Calculated properties

formula, symmetry, method, bulk modulus [GPa]
Ca2MgTe3, P6_3/mcm, r2SCAN+rVV10, 45